Calculated properties

According to HSE06, rhombohedral Cd5 S2 Te3 (space group R3m) has a computed band-gap energy of 0.90 eV.
According to r2SCAN, tetragonal Ca1 H1 Mg1 Sb1 (space group P4/nmm) (in the CaMgBiH lattice) has a computed band-gap energy of 0.80 eV.
According to MACE-MPA-0+D3(BJ) (machine-learned potential), tetragonal Be2 Cd1 Hg1 S4 (space group I-4) has an atomic volume of 18.5 A^3/atom.
At the r2SCAN level, monoclinic As1 Mg1 P1 Si1 (space group Cc) shows an E_f of -0.47 eV atom⁻¹.
According to SevenNet-0 (machine-learned potential), orthorhombic Nb1 Sb1 Ti2 (space group Ama2) has a Hill shear modulus of 44.28 GPa, a Young's modulus (Voigt–Reuss–Hill average) of 119.8 GPa, a VRH Poisson's ratio of 0.353, a longitudinal sound velocity vl (polycrystalline) of 5.245 km/s, a vt (polycrystal) of 2.498 km/s and a θD from the mean sound velocity of 318.2 K.
At the BLYP level, hexagonal Ag1 Al1 Zr1 (space group P-6m2) (uniaxial ε_[0001] = +1.5%, ε⊥ = 0) shows a lowest q = 0 optical phonon frequency ν_opt (minus sign if imaginary) of 94.54 1/cm.
According to rVV10, W2O3 (space group P63/mmc) has a near-Fermi-level density of states (DOS, window half-width ≈ 0.2 eV) of 0.596 states/eV per atom.
According to r2SCAN, Cu2MnSnOSe3 (space group Cm) (remark: without LO-TO splitting) has an ω_max(Γ) of 481 1/cm.
At the HSE06 level, rhombohedral Al5 Ga2 P4 Sb3 (space group R3m) shows a computed minimum direct band gap of 0.514 eV and a direction-averaged hole mass mh (harmonic mean) of 0.235 m_e.
According to HSE06, rhombohedral Cu1 Sb1 Sn2 (space group R-3m) has a near-Fermi-level density of states (DOS, window half-width ≈ 0.2 eV) of 0.434 states/eV per atom and an average Fermi velocity of 10.03 10⁵ m/s.
According to r2SCAN+D3(BJ), 3R-molybdenum diselenide (space group R3m) (-1% [11-20] uniaxial strain) has a lowest q = 0 optical phonon frequency ν_opt (minus sign if imaginary) of 171.2 1/cm.
At the HSEsol level, tetragonal Co1 Ge2 Ni4 Pd1 Pt2 Si2 (space group I4mm) shows a near-Fermi-level density of states (DOS, window half-width ≈ 0.4 eV) of 0.201 states/eV per atom and an energy of mixing ΔE_mix (reference states: PdPtNi2GeSi and CoPtNi2GeSi, both in space group P4mm) of -10.53 meV atom⁻¹.
At the MS-PBEl level, NiAlGe (space group F-43m) (+2.4% uniaxial strain along [110]) shows a near-Fermi-level density of states (DOS, window half-width ≈ 0.2 eV) of 0.335 states/eV per atom, an average Fermi velocity of 8.968 10⁵ m/s, an energy difference ΔE with respect to the unstrained lattice of 3.646 meV atom⁻¹ and a uniaxial stress (+ tensile, − compressive) of 3.577 GPa.
According to r2SCAN, rhombohedral Bi2 Ca1 Cu4 (space group R-3m) has a ρ_calc of 8.663 g cm⁻³, an average nearest-neighbor distance of 2.674 Å, a lattice constant a of 4.379 Å, a c-axis length of 24.67 Å and a ⟨d⟩ from the Bi site to its 4 NNs of 2.696 Å.
According to PBEsol, hexagonal Rh2 Sb1 (space group P63/mmc) has an electron-phonon resistivity at 300 K of 33.4 micro-ohm cm.
According to SevenNet-0 (machine-learned potential), tetragonal Al1 Ta4 W5 (space group P4/mmm) (biaxial ε∥ = -1%, (001) plane) has an energy difference ΔE with respect to the unstrained lattice of 1.764 meV atom⁻¹ and a mean in-plane stress (negative in compression) of -1.603 GPa.